- uncovered (0001) face of cobalt, surface Co atom (bonded to 9 Co, and to O of the adsorbate; level with the adsorbate-free surface's top heavy atom; one of 2 alike) beside reacted MoOCl4 (split into Cl2MoO (on Co) and 2 × Cl (on Co)), surface coverage 1.19 nm⁻²: r2SCAN ΔSCF on r2SCAN+rVV10 geometries (remark: its lab check passed, but had no case like this; other products may be lower; about the mean of a spin-split line) core-level Co 2p3/2 binding-energy shift (relative to the substrate's own line) -0.09 eV, initial-state part of the Co 2p3/2 shift (relative to the substrate's own line) -0.05 eV, final-state (screening) part of the Co 2p3/2 shift (relative to the substrate's own line) -0.04 eV
- bare CoSi2(111), ending in a Si-Co-Si trilayer, surface Co atom (bonded to 7 Si, and to C of the adsorbate; 0.5 Å below the adsorbate-free surface's top heavy atom) beside reacted HCOOH (split into OH (on Si) and CHO (on Co and Si)), coverage 0.91 per nm²: r2SCAN ΔSCF on r2SCAN+rVV10 geometries (remark: its lab check passed, but had no case like this; other products may be lower) core-level Co 2p3/2 binding-energy shift (relative to the substrate's own line) 0.43 eV, initial-state part of the Co 2p3/2 shift (relative to the substrate's own line) 0.46 eV, final-state (screening) part of the Co 2p3/2 shift (relative to the substrate's own line) -0.03 eV